Computed values

O_i in low-density a-InGaZnO4 (ρ = 5.53 g/cm³), at a site where it rests at charge 0 as a peroxide ion, with O bonded to Ga at 1.86 Å, and O bonded to Zn at 2.12 Å, Zn at 2.14 Å, In at 2.22 Å; HSE06 (relaxed in HSE06) (remark: a learned potential made the glass; not checked against measurements, and a related check on crystals missed; the RPA puts such levels lower in energy; one site in one model; the glass itself moved as HSE06 relaxed it); Ec − ε(0/2-) 0.70 eV